[r2SCAN] BiSrRbBr₆ (space group P312, No. 149): theoretical density = 3.804 g/cc, average nearest-neighbor distance = 2.964 Å, a-axis length = 7.709 Å, c-axis lattice parameter = 7.306 Å, avg. NN distance at the Rb site (6 neighbors) = 3.462 Å
[r2SCAN] Zn₆Ru₂CdCa₃ (space group R3m, No. 160): theoretical density = 6.399 g/cc, average nearest-neighbor distance = 2.763 Å, a-axis length = 5.384 Å, c-axis lattice parameter = 25.65 Å, mean nearest-neighbour (NN) distance of calcium for a coordination number of 16 = 3.170 Å, mean nearest-neighbour (NN) distance of cadmium for a coordination number of 16 = 3.150 Å
[r2SCAN] Zr₄C₂SbTe (space group P6̄m2, No. 187): theoretical density = 7.298 g/cc, average nearest-neighbor distance = 2.515 Å, a-axis length = 3.515 Å, c-axis lattice parameter = 13.57 Å, avg. NN distance at the Zr site (3 neighbors) = 2.357 Å
[r2SCAN+rVV10] Be₃MgC₈ (space group Immm, No. 71): theoretical density = 1.974 g/cc, average nearest-neighbor distance = 1.458 Å, a-axis length = 4.693 Å, b = 5.276 Å, c-axis lattice parameter = 10.02 Å, mean nearest-neighbour (NN) distance of magnesium for a coordination number of 2 = 2.021 Å